DFT results

Within DD-PBE0 on HSE06 geometries, the calcium–copper complex ($\mathrm{Ca_{Hf}}$–$\mathrm{Cu_{i}}$) in monoclinic HfO$_{2}$ (space group P2$_{1}$/c) (charge +2, spin 1/2, about C1 symmetry, nucleus: O with 3 Hf at 2.12 to 2.16 Å and 1 O at 2.30 Å, 2.3 Å from the atom with the most spin) is found to have an isotropic hyperfine parameter a for ¹⁷O of -56.1 MHz, a ¹⁷O anisotropic hfi parameter (A∥ − a)/2 of -69.3 MHz, an e²qQ/h for ¹⁷O of -7.05 MHz and an atomic spin population (Voronoi partitioning) of 0.429 electrons.

Sc on Zr's site next to Ta on Zr's site in monoclinic ZrO2 (space group P21/c) (charge -1, spin 1/2, about C1 symmetry, nucleus: O with 1 Ta at 2.02 Å and 2 Zr at 2.09 to 2.15 Å, 2.02 Å from the atom with the most spin) was studied in DD-PBE0 on HSE06 geometries, where its isotropic hyperfine parameter a for ¹⁷O equals 4.01 MHz, its ¹⁷O anisotropic hfi parameter (A∥ − a)/2 equals -2.60 MHz, its e²qQ/h for ¹⁷O equals -1.50 MHz and its atomic spin population (Voronoi partitioning) equals 0.030 electrons.

The titanium–vacancy complex ($\mathrm{Ti_{Mg}}$–$\mathrm{V_{Mg}}$) in periclase (MgO) (charge +2, spin 1, about C2v symmetry, nucleus: O with 6 Mg at 2.07 to 2.13 Å, 2.96 Å from the atom with the most spin, mean of 2 alike) was studied in HSE06 (remark: HSE06, which gave the structure, may spread the hole too far), where its isotropic hyperfine parameter a for ¹⁷O equals -0.62 MHz, its ¹⁷O anisotropic hfi parameter (A∥ − a)/2 equals -2.15 MHz, its e²qQ/h for ¹⁷O equals -0.60 MHz, its quadrupole asymmetry parameter equals 0.60, its atomic spin population (Voronoi partitioning) equals 0.023 electrons and its PAW-sphere p spin population of the atom equals 0.021 electrons.

Within PBEsol on HSE06 geometries, the lanthanum–oxygen complex ($\mathrm{La_{Al}}$–$\mathrm{O_{i}}$) in α-Al$_{2}$O$_{3}$ (space group R$\bar{3}$c) (charge +1, spin 1/2, about C1 symmetry, nucleus: O with 1 O at 1.32 Å, 2 Al at 1.89 to 2.09 Å and 1 La at 2.61 Å, 1.32 Å from the atom with the most spin) is found to have an isotropic hyperfine parameter a for ¹⁷O of -11.4 MHz, a ¹⁷O anisotropic hfi parameter (A∥ − a)/2 of -47.8 MHz, an e²qQ/h for ¹⁷O of -13.9 MHz and an atomic spin population (Voronoi partitioning) of 0.262 electrons.

Within HSE06, Te on O's site in alpha-quartz SiO2 (space group P3221) (charge +1, spin 1/2, about C1 symmetry, nucleus: O with 2 Si at 1.59 to 1.63 Å, 3.19 Å from the atom with the most spin) is found to have an isotropic hyperfine parameter a for ¹⁷O of -1.03 MHz, a ¹⁷O anisotropic hfi parameter (A∥ − a)/2 of -2.58 MHz, an e²qQ/h for ¹⁷O of -5.23 MHz, a quadrupole asymmetry parameter of 0.27, an atomic spin population (Voronoi partitioning) of 0.017 electrons and a PAW-sphere p spin population of the atom of 0.011 electrons.

Be on Ga's site next to Hf on Ga's site in beta-Ga2O3 (space group C2/m) (charge +1, spin 1/2, on the Ga site with 4 O at a mean 1.84 Å and the Ga site with 6 O at a mean 2.00 Å, about C1 symmetry, nucleus: O with 1 Be at 1.87 Å and 2 Ga at 2.11 Å, with the most spin) was studied in HSE06, where its isotropic hyperfine parameter a for ¹⁷O equals -52.6 MHz, its ¹⁷O anisotropic hfi parameter (A∥ − a)/2 equals -133 MHz, its e²qQ/h for ¹⁷O equals -14.2 MHz, its quadrupole asymmetry parameter equals 0.08, its atomic spin population (Voronoi partitioning) equals 0.914 electrons and its PAW-sphere s spin population of the atom equals 0.013 electrons.

Within HSE06, the magnesium–nitrogen complex ($\mathrm{Mg_{Hf}}$–$\mathrm{N_{O}}$) in HfZrO$_{4}$ (space group Pc) (polar orthorhombic phase, Hf and Zr in alternate (001) planes, charge +2, spin 1/2, on the O site with 2 Hf and 1 Zr at a mean 2.11 Å, about C1 symmetry, nucleus: O with 2 Hf at 2.10 to 2.36 Å and 2 Zr at 2.22 Å, 3.64 Å from the atom with the most spin) is found to have an isotropic hyperfine parameter a for ¹⁷O of -2.60 MHz, a ¹⁷O anisotropic hfi parameter (A∥ − a)/2 of -1.26 MHz, an e²qQ/h for ¹⁷O of 0.93 MHz, a quadrupole asymmetry parameter of 0.77, an atomic spin population (Voronoi partitioning) of 0.007 electrons and a PAW-sphere p spin population of the atom of 0.005 electrons.

Molybdenum incorporated on the indium sublattice in bixbyite In$_{2}$O$_{3}$ (charge +2, spin 1/2, on the In site with 6 O at a mean 2.19 Å, about C2 symmetry, nucleus: O with 1 Mo at 1.93 Å and 3 In at 2.29 to 2.36 Å, 1.93 Å from the atom with the most spin, mean of 2 alike) was studied in HSE06, where its isotropic hyperfine parameter a for ¹⁷O equals -2.92 MHz, its ¹⁷O anisotropic hfi parameter (A∥ − a)/2 equals -7.95 MHz, its e²qQ/h for ¹⁷O equals 2.60 MHz, its quadrupole asymmetry parameter equals 0.02, its atomic spin population (Voronoi partitioning) equals 0.048 electrons and its PAW-sphere p spin population of the atom equals 0.021 electrons.

Within r²SCAN on HSE06 geometries, iron incorporated on the hafnium sublattice in HfSiO$_{4}$ (space group I4$_{1}$/amd) (charge -2, spin 2, about D2d symmetry, nucleus: O with 1 Si at 1.60 Å and 1 Hf at 2.03 Å, 2.39 Å from the atom with the most spin, mean of 4 alike) (remark: in a test radical the isotropic part was over 25% off the all-electron value) is found to have an isotropic hyperfine parameter a for ¹⁷O of -6.41 MHz and a ¹⁷O anisotropic hfi parameter (A∥ − a)/2 of -1.69 MHz.

The magnesium–vacancy complex ($\mathrm{Mg_{Ti}}$–$\mathrm{V_{O}}$) in tetragonal SrTiO$_{3}$ (charge +1, spin 1/2, on the O site with 4 Sr and 2 Ti at a mean 2.49 Å, about C1 symmetry, nucleus: O with 2 Ti at 1.95 to 2.23 Å and 3 Sr at 2.63 to 2.89 Å, with the most spin, mean of 2 alike) was studied in HSE06 (remark: this charge is never the stable one; some of the distortion may be the host's own), where its isotropic hyperfine parameter a for ¹⁷O equals -47.4 MHz, its ¹⁷O anisotropic hfi parameter (A∥ − a)/2 equals -75.1 MHz, its e²qQ/h for ¹⁷O equals -7.47 MHz, its quadrupole asymmetry parameter equals 0.23, its atomic spin population (Voronoi partitioning) equals 0.474 electrons and its PAW-sphere s spin population of the atom equals 0.009 electrons.

The copper–sulfur complex ($\mathrm{Cu_{Zn}}$–$\mathrm{S_{O}}$) in wurtzite ZnO (charge +1, spin 1, about Cs symmetry, nucleus: O with 4 Zn at 1.95 to 1.98 Å, 5.39 Å from the atom with the most spin) was studied in DD-PBE0 on HSE06 geometries, where its isotropic hyperfine parameter a for ¹⁷O equals -2.37 MHz, its ¹⁷O anisotropic hfi parameter (A∥ − a)/2 equals -1.60 MHz, its e²qQ/h for ¹⁷O equals -0.55 MHz and its atomic spin population (Voronoi partitioning) equals 0.018 electrons.

Iron incorporated on the germanium sublattice in argutite (GeO$_{2}$) (charge +1, spin 3/2, about D2h symmetry, nucleus: O with 1 Fe at 1.88 Å and 2 Ge at 1.91 Å, 1.88 Å from the atom with the most spin, mean of 2 alike) was studied in DD-PBE0 on HSE06 geometries, where its isotropic hyperfine parameter a for ¹⁷O equals -3.72 MHz, its ¹⁷O anisotropic hfi parameter (A∥ − a)/2 equals 4.47 MHz, its e²qQ/h for ¹⁷O equals 8.74 MHz and its atomic spin population (Voronoi partitioning) equals -0.016 electrons.

The yttrium–hydrogen complex ($\mathrm{Y_{Ti}}$–$\mathrm{H_{i}}$) in anatase TiO$_{2}$ (space group I4$_{1}$/amd) (charge +1, spin 1/2, about Cs symmetry, nucleus: O with 3 Ti at 1.92 to 1.99 Å, 2.69 Å from the atom with the most spin, mean of 2 alike) was studied in HSE06 (remark: a lower, rearranged state exists), where its isotropic hyperfine parameter a for ¹⁷O equals -9.48 MHz, its ¹⁷O anisotropic hfi parameter (A∥ − a)/2 equals -6.30 MHz, its atomic spin population (Voronoi partitioning) equals 0.035 electrons, its PAW-sphere s spin population of the atom equals 0.001 electrons and its PAW-sphere p spin population of the atom equals 0.032 electrons.